Calculated properties

We ran TPSS on Mo3Ta4 in P6/mmm and found that its average DOS within approximately ±0.2 eV of the Fermi level is 0.921 states/eV per atom.
We ran WC on Ru2V3 in P4/mmm (-1% biaxial strain in the (110) plane) and found that its average DOS within approximately ±0.2 eV of the Fermi level is 1.120 states/eV per atom.
We ran HISS on SnGa2Rh2 in P-3m1 and found that its average DOS within approximately ±0.2 eV of the Fermi level is 0.310 states/eV per atom.
We ran r2SCAN on Al5NiAgRh in P3m1 (at 6 GPa) and found that its average DOS within approximately ±0.2 eV of the Fermi level is 0.206 states/eV per atom.
When HfZr3Mo2Si4 in Amm2 (-1% biaxial strain in the (001) plane) is calculated with PBEsol, the average DOS within approximately ±0.2 eV of the Fermi level is 0.340 states/eV per atom, the strain-induced change in total energy is 3.600 meV/atom and the average in-plane stress (tensile positive) is -3.572 GPa.
When TiAl3-type Pd3Ta (+0.8% uniaxial strain along [100]) is calculated with r2SCAN, the average DOS within approximately ±0.2 eV of the Fermi level is 0.343 states/eV per atom, the Fermi velocity averaged over the Fermi surface is 5.528 10⁵ m/s, the strain-induced change in total energy is 0.468 meV/atom and the σ_uniaxial (tensile > 0) is 1.248 GPa.
When SnCuAu2 in Fm-3m is calculated with WC, the average DOS within approximately ±0.2 eV of the Fermi level is 0.258 states/eV per atom and the Fermi velocity averaged over the Fermi surface is 9.465 10⁵ m/s.
When RuMoTi2N4 in P-6m2 is calculated with LAK, the average DOS within approximately ±0.2 eV of the Fermi level is 0.535 states/eV per atom.
We ran HSE06 on GdCo2Ge2 in I4/mmm (remark: not the ground state; doubtful: the cells may be in different spin or electronic states, so their differences needn't come from the stated change) and found that its average DOS within approximately ±0.2 eV of the Fermi level is 0.208 states/eV per atom.
When TaPtF6 in C2/m (-1.2% biaxial strain in the (100) plane) is calculated with r2SCAN+rVV10, the average DOS within approximately ±0.2 eV of the Fermi level is 0.487 states/eV per atom.
We ran r2SCAN-L on hcp Ni in P63/mmc and found that its average DOS within approximately ±0.2 eV of the Fermi level is 1.856 states/eV per atom, its Fermi velocity averaged over the Fermi surface is 2.274 10⁵ m/s, its DOS spin polarization near EF is -82.62 % and its largest local magnetic moment (spin contribution) is 0.672 Bohr magnetons. In experiments on Ni (fcc, Fm-3m), the ordered moment is 0.6 μB (for Ni, 0 K, neutron diffraction).
We ran r2SCAN on AlCuW in Imma and found that its average DOS within approximately ±0.2 eV of the Fermi level is 0.281 states/eV per atom.
When ZrTi2SiGe5 in C2 is calculated with r2SCAN, the average DOS within approximately ±0.2 eV of the Fermi level is 0.420 states/eV per atom.
When PdPt5Nb4 in P4/mmm is calculated with r2SCAN, the average DOS within approximately ±0.2 eV of the Fermi level is 0.642 states/eV per atom.
When Al2In2NAs3 in Amm2 is calculated with r2SCAN-L (remark: doubtful: the average over energy may be far from the value at the Fermi level itself, and can even change the other way), the average DOS within approximately ±0.2 eV of the Fermi level is 0.122 states/eV per atom.
We ran MGGAC on CuKH3 in P63/mmc and found that its average DOS within approximately ±0.2 eV of the Fermi level is 0.194 states/eV per atom.